tetragonal ORb₂ (P4₂/mnm) by DFT (r2SCAN) => heat of formation -1.03 eV per atom [lab value: ORb2 (antifluorite, Fm-3m): formation enthalpy -330 kJ/mol, or -1.14 eV/atom (298 K)]
cubic Au₃NaSe₄Zr (P4̄3m) by HLE16 => mean electronic dielectric constant ε∞ 5.590, orientationally averaged refractive index in the long-wavelength limit 2.364, ne − no 0.000
trigonal O₆Rb₄SSe (P3m1) by r²SCAN+D3(BJ) => highest Gamma-point phonon wavenumber of the calculated cell 960.1 1/cm
cubic HfMg₄O₈Si (F4̄3m) by DFT-PBEsol => heat of formation -2.90 eV per atom